Calculated properties

We ran HSE06 ΔSCF on r2SCAN geometries on the zinc–fluorine complex (Zn_{Sn}–F_{O}) in rutile SnO₂ (charge -1, atom: Sn with 5 O at 1.99 to 2.09 Å and 1 F at 2.13 Å, 2.1 Å from the defect) (remark: such values missed their lab check, which had only other elements) and found that its core-level Sn 3d binding-energy shift (relative to the perfect crystal) is -0.12 eV.